Simulation summary

antimony(III) telluride (R-3m), tetradymite structure, shear on the (0001) plane in the [2-1-10] direction, all other stress components relaxed; r²SCAN+rVV10; shear component of the Cauchy stress at an imposed shear strain of 5.7%: 0.56 GPa; shear component of the Cauchy stress at an imposed shear strain of 6.1%: 0.54 GPa; shear component of the Cauchy stress at an imposed shear strain of 7%: 0.47 GPa